First-principles data

PbVO4 (C2/c)
functional: r²SCAN+U
net spin moment: 0.00 μB/atom

Ba22PbHgW8O48 (P-1)
functional: r²SCANh
net spin moment: 0.00 μB/atom

Mo5Os4Ir15 (C2/m)
functional: DFT-r2SCAN
net spin moment: 0.00 μB/atom

Hf19C11P5S4 (P3m1)
functional: DFT-r2SCAN
net spin moment: 0.00 μB/atom

PaO(BO3) (P-1)
functional: r²SCAN+rVV10
net spin moment: 0.00 μB/atom

Ta2W2As (P4/nmm)
functional: DFT-r2SCAN
net spin moment: 0.00 μB/atom

Cs2Pd3Te4 (Fmmm)
functional: r²SCAN+rVV10
net spin moment: 0.00 μB/atom

TiVC2 (I41/amd)
functional: DFT-r2SCAN
net spin moment: 0.00 μB/atom

ordered Na0.5Li0.5Hg0.5Zn0.5GaS3 (C2)
functional: DFT-HSE06
net spin moment: 0.00 μB/atom

Mn2SiB2 (Cmmm)
functional: DFT-r2SCAN
net spin moment: 0.00 μB/atom

YNi3 (P3m1)
functional: DFT-r2SCAN
remark: the magnetic order is undecided
net spin moment: 0.15 μB/atom
expt.: YNi3 (R-3m): saturation moment per atom = 0.03 μB (magnetic measurement)

KScO2 (P63/mmc)
functional: DFT-HSE06
net spin moment: 0.00 μB/atom

Sc5AsS6 (P-1)
functional: DFT-r2SCAN
net spin moment: 0.00 μB/atom

Ti6Ru6OsAl (C2/m)
functional: DFT-r2SCAN
net spin moment: 0.00 μB/atom

Ga3Te2S (C2/m)
functional: optB86b-vdW
net spin moment: 0.00 μB/atom

Ho2Cu3ScO6 (P63/mcm)
functional: DFT-r2SCAN
remark: 4f moments left out
net spin moment: 0.00 μB/atom